DFT results

| crystal | system | functional | remark | result |
|---|---|---|---|---|
| the reaction Si3H8* → SiH3SiH2* + SiH3* on Si/Ti-terminated C54-TiSi2(131) (axes a < b < c) | - | r2SCAN+rVV10//rev-vdW-DF2 | the same calculation in rev-vdW-DF2 missed its lab check; it probably has a faster way to split; only an estimate, as no saddle converged | activation barrier from the adsorbed reactant 0.26 eV; energy of the transition state relative to the gas-phase reactant -2.18 eV |
| loss of one H atom from adsorbed CH3CH2OH to the Ir(111) surface, leaving CH3CHOH* and H*, at a CH2CHCH2 precoverage of 2.9 per nm² | 1.03 nm² cell | r2SCAN+rVV10//rev-vdW-DF2 | the same calculation in rev-vdW-DF2 missed its lab check on clean surfaces' barriers | activation barrier from the adsorbed reactant 0.84 eV; reverse activation barrier from the separately adsorbed products 1.30 eV |
| elementary step SiCl3F* → SiCl2F* + Cl* on the Si-terminated ZrSi2(021) surface, axes c < a < b | - | rev-vdW-DF2 | this method missed its lab check; DFT didn't follow the whole path | activation barrier from the adsorbed reactant 0.24 eV; energy of the transition state relative to the gas-phase reactant -0.11 eV |
| elementary step CH3CH2OH* → CH2CH2OH* + H* on the Rh(111) surface precovered by 2.5 Me-amd nm⁻² | 1.57 nm² cell, Me-amd: N,N'-dimethylacetamidinate | optB88-vdW//rev-vdW-DF2 | the same calculation in rev-vdW-DF2 missed its lab check on clean surfaces' barriers | activation barrier from the adsorbed reactant 0.98 eV; reverse activation barrier from the separately adsorbed products 0.67 eV |
| loss of one H atom from adsorbed CH3CH2I to the Ru(0001) surface, leaving CH2CH2I* and H*, at a CO precoverage of 9.8 per nm² | 1.02 nm² cell | RPBE//rev-vdW-DF2 | only an estimate, as no saddle converged; further bonds break past the saddle; the reactant is unbound in this method, so this means little | activation barrier from the adsorbed reactant 1.79 eV |
| elementary step Al(N(CH3)2)3* → Al(N(CH3)2)2* + N(CH3)2* on a PF3-precovered (3.7 nm⁻²) Al/Ni-terminated NiAl(110) slab | 1.64 nm² cell | rev-vdW-DF2 | this method missed its lab check on clean surfaces' barriers; the layer rearranges into a higher form than its reference, and a lower one may exist | activation barrier from the adsorbed reactant 0.89 eV |
| AlBrI2* → AlBrI* + I* step on Al-terminated D0₂₃-ZrAl3(110) | - | RPBE//rev-vdW-DF2 | the saddle is mainly another motion than the bond's breaking | activation barrier from the adsorbed reactant 0.01 eV; energy of the transition state relative to the gas-phase reactant -1.55 eV |
| reaction TiF4* → TiF3* + F* on Al-terminated γ-TiAl(110) precovered with 3.7 CH3CH(CH2)CH3 per nm² | 1.37 nm² cell | RPBE//rev-vdW-DF2 | the surface itself rearranges; may include a further rebuilding of the surface | activation barrier from the adsorbed reactant 1.04 eV; energy of the transition state less that on the clean surface, both relative to the gas 1.41 eV |
| reaction Ru(CH3NC(CH3)NCH2)(Me-amd)(CO)2* → Ru(Me-amd)(CO)2* + CH3NC(CH3)NCH2* on Al/Ru-terminated RuAl(110) | Me-amd: N,N'-dimethylacetamidinate | r2SCAN+rVV10//rev-vdW-DF2 | the same calculation in rev-vdW-DF2 missed its lab check; the barrier may be far too high, as the path may not begin at the reactant's lowest pose; the slab's lower magnetic state isn't used | activation barrier from the adsorbed reactant 1.06 eV |
| splitting of adsorbed CH3O into adsorbed HCHO and one hydrogen adatom on the nitrogen-terminated (10-11) plane of epsilon-phase TaN | - | rev-vdW-DF2 | this method missed its lab check | activation barrier from the adsorbed reactant 1.19 eV |
| Zn–F bond scission of ZnF* to Zn* + F* over Pt(111) | - | r2SCAN+rVV10//rev-vdW-DF2 | the same calculation in rev-vdW-DF2 missed its lab check | activation barrier from the adsorbed reactant 1.33 eV |
| reaction SiF* → F* + Si* on Si-terminated NbSi2(10-12) precovered with 13.7 Si per nm² | 1.53 nm² cell | r2SCAN+rVV10//rev-vdW-DF2 | the same calculation in rev-vdW-DF2 missed its lab check on clean surfaces' barriers; the surface itself rearranges; the layer has a lower arrangement that the search missed | activation barrier from the adsorbed reactant 0.64 eV; reverse activation barrier from the separately adsorbed products 1.00 eV |
| elementary step SiH2Cl2* → SiH2Cl* + Cl* on tetragonal WSi2(112) (Si termination) with CH3 pre-adsorbed at 4.8 per nm² | 1.24 nm² cell | rev-vdW-DF2 | this method missed its lab check on clean surfaces' barriers; the barrier may be too high, as the path starts above the reactants' lowest state; the layer rearranges into a higher form than its reference, and a lower one may exist | activation barrier from the adsorbed reactant 1.57 eV; energy of the transition state relative to the gas-phase reactant 1.31 eV; energy of the transition state less that on the clean surface, both relative to the gas 1.21 eV |
| reaction Ni(dmap)2* → Ni(CH3N(CH3)CHCH(CH3)O)(dmap)* + H* on Ni/Si-terminated NiSi(111) precovered with 5.2 Cl per nm² | 1.54 nm² cell, dmap: 1-dimethylamino-2-propoxide | RPBE//rev-vdW-DF2 | the layer rearranges into a higher form than its reference, and a lower one may exist; the search may have missed a lower arrangement of the layer; the reactant is unbound in this method, so this means little | activation barrier from the adsorbed reactant 1.37 eV |
| reaction Al(dmap)(CH3)2* → Al(CH3)2* + dmap* on Al/Cu-terminated θ-CuAl2(101) | dmap: 1-dimethylamino-2-propoxide | RPBE//rev-vdW-DF2 | DFT didn't follow the whole path | activation barrier from the adsorbed reactant 0.89 eV; energy of the transition state relative to the gas-phase reactant 0.70 eV |
| the reaction Ti(CH3)Cl3* → Ti(CH3)Cl2* + Cl* on Al-terminated Al3Ti(110) precovered with 17.1 Al per nm² | 1.4 nm² cell | optB88-vdW//rev-vdW-DF2 | the same calculation in rev-vdW-DF2 missed its lab check on clean surfaces' barriers; DFT didn't follow the whole path | activation barrier from the adsorbed reactant 0.12 eV; energy of the transition state relative to the gas-phase reactant -0.47 eV |
| reaction MoCp(CO)(NO)* → Mo(CO)(NO)* + (Cp)* on Mo(111) | - | r2SCAN+rVV10//rev-vdW-DF2 | the same calculation in rev-vdW-DF2 missed its lab check; DFT didn't follow the whole path | activation barrier from the adsorbed reactant 1.19 eV |
| decomposition of SiH4* to SiH3* + H* over silicon-terminated Mo3Si(110) with preadsorbed iodine (6.7 atoms/nm²) | 1.35 nm² cell | optB88-vdW//rev-vdW-DF2 | the same calculation in rev-vdW-DF2 missed its lab check on clean surfaces' barriers; an adsorbed state may be short-lived; the layer rearranges into a higher form than its reference, and a lower one may exist | activation barrier from the adsorbed reactant 1.05 eV |
| reaction Hf(N(CH3)2)2(Cp)* → Hf(N(CH3)2)(Cp)* + N(CH3)2* on Si-terminated HfSi(210) (axes b < c < a) | - | RPBE//rev-vdW-DF2 | - | activation barrier from the adsorbed reactant 0.88 eV |
| the reaction SiCl2CH3* → SiClCH3* + Cl* on Co/Si-terminated CoSi2(110) | - | r2SCAN+rVV10//rev-vdW-DF2 | the same calculation in rev-vdW-DF2 missed its lab check | activation barrier from the adsorbed reactant 0.18 eV |
| the reaction Si2H6* → 2 SiH3* on Ru/Si-terminated CsCl-type RuSi(110) precovered with 6.2 CO per nm² | 0.97 nm² cell | RPBE//rev-vdW-DF2 | an adsorbate has partly split; an adsorbed state may be short-lived; it may split as it lands; the reactant is unbound in this method, so this means little | activation barrier from the adsorbed reactant 0.70 eV |
| the reaction Hf(NH3)I4* → Hf(NH2)I4* + H* on Hf/N-terminated HfN(100) | - | RPBE//rev-vdW-DF2 | a much lower path may exist | activation barrier from the adsorbed reactant 1.72 eV |
| the reaction Si3H8* → SiH3SiH2SiH2* + H* on Si-terminated MnP-type RhSi(011) (axes b < a < c) precovered with 12.6 Si per nm² | 1.58 nm² cell | r2SCAN+rVV10//rev-vdW-DF2 | the same calculation in rev-vdW-DF2 missed its lab check on clean surfaces' barriers; the search may have missed a lower arrangement of the layer | activation barrier from the adsorbed reactant 0.26 eV; reverse activation barrier from the separately adsorbed products 1.23 eV; energy of the transition state relative to the gas-phase reactant -0.30 eV |
| reaction AlH(N(CH3)3)* → AlH* + N(CH3)3* on Al/Cu-terminated η2-CuAl(001) (axes b < c < a) | - | r2SCAN+rVV10//rev-vdW-DF2 | the same calculation in rev-vdW-DF2 missed its lab check | activation barrier from the adsorbed reactant 0.93 eV |
| the reaction MoO2Cl2* → MoOCl2* + O* on Si-terminated tetragonal MoSi2(112) precovered with 4.8 Cl per nm² | 1.24 nm² cell | rev-vdW-DF2 | this method missed its lab check on clean surfaces' barriers; the surface itself rearranges; the layer rearranges into a higher form than its reference, and a lower one may exist; the saddle has no imaginary mode on a rigid slab | activation barrier from the adsorbed reactant 0.33 eV |